DFT results

We ran DFT (PBE) on SrPd<sub>2</sub>As<sub>2</sub> in I4/mmm (on the lattice of SrFe2As2) and found that its mean nearest-neighbour (NN) spacing is 2.642 angstrom and its average distance from the Pd site to its 4 nearest neighbors is 2.525 angstrom. We ran DFT (PBEsol) on La<sub>2</sub>CdSnO<sub>6</sub> in P4/mmm (on the lattice of La2ZnSnO6) and found that its mean nearest-neighbour (NN) spacing is 2.116 angstrom and its average distance from the Cd site to its 6 nearest neighbors is 2.034 angstrom. We ran DFT (PBEsol) on Hg<sub>4</sub>SSe<sub>2</sub>Te in P3m1 (on the lattice of Cd4SSe2Te) and found that its mean nearest-neighbour (NN) spacing is 2.616 angstrom and its average distance from the Hg site to its 4 nearest neighbors is 2.654 angstrom. We ran DFT (PBEsol) on a two-dimensional crystal of GeSb<sub>2</sub>SeTe<sub>3</sub> (+0.5% uniaxial strain along a shortest lattice vector) and found that its mean nearest-neighbour (NN) spacing is 2.912 angstrom, its geometric thickness (center to center of the outermost atoms) is 10.61 angstrom, its shortest Te–neighbor distance in the first coordination shell is 2.780 angstrom, its maximum first-shell bond length around tellurium is 3.177 angstrom and its in-plane transverse strain is -0.131 %. When Pb<sub>2</sub>SbBr in P3m1 (+1.5% biaxial strain in the (0001) plane, other dimensions held) is calculated with r2SCAN meta-GGA, the mean nearest-neighbour (NN) spacing is 3.116 angstrom, the shortest Br–neighbor distance in the first coordination shell is 3.153 angstrom and the maximum first-shell bond length around bromine is 3.594 angstrom. When WSSe in R3m (on the lattice of ReSSe) is calculated with r2SCAN+D3(BJ), the mean nearest-neighbour (NN) spacing is 2.443 angstrom and the average distance from the W site to its 6 nearest neighbors is 2.462 angstrom. When Zr2MoRu3Si3 in Amm2 (+1.5% biaxial strain in the (001) plane, other dimensions held) is calculated with r2SCAN meta-GGA, the mean nearest-neighbour (NN) spacing is 2.546 angstrom, the shortest Si–neighbor distance in the first coordination shell is 2.419 angstrom and the maximum first-shell bond length around silicon is 2.821 angstrom. We ran DFT (PBEsol) on Mn<sub>2</sub>CoNiP<sub>2</sub> in P2<sub>1</sub>/m (+4.5% shear strain between [001] and [010]) and found that its mean nearest-neighbour (NN) spacing is 2.217 angstrom, its shortest Ni–neighbor distance in the first coordination shell is 2.172 angstrom and its maximum first-shell bond length around nickel is 2.735 angstrom.